Simulation summary

Formula & Case & Functional & Remark & Result \\
\hline
amorphous 5:1:3 indium-gallium-zinc oxide & O atom (bonded to 3 In and 1 Zn; 3.77 Å from the defect) at an O vacancy with one H 3.8 Å away (charge -1; as H on metal; the missing O was bonded to 1 Ga and 2 Zn; the metals nearest to the vacant site are In at 1.6 Å, In at 1.8 Å, Zn at 1.9 Å, Zn at 3.5 Å and In at 3.6 Å) & LAK on r2SCAN geometries & such values missed their lab check; a learned potential made the glass; it may ionize in a larger cell; metals trap two of the electrons, and in HSE06 such forms are almost never as stable as charge +1 & ¹⁷O C_Q 1.12 MHz \\
one Cl atom on free-standing monolayer 1H-WSe2 with one Se vacancy in the upper face & - & rev-vdW-DF2 on r2SCAN+rVV10 geometries & r2SCAN+rVV10 missed the one such barrier measured; bonds of the sheet break open; partly strain, at r2SCAN+rVV10's lattice constant & saddle-point energy for passage through the sheet relative to the isolated atom 3.64 eV; transition-state energy for crossing the sheet vs. ½ Cl2 5.06 eV; energy at the highest point of the path through the sheet, relative to an adatom on the pristine sheet 4.80 eV \\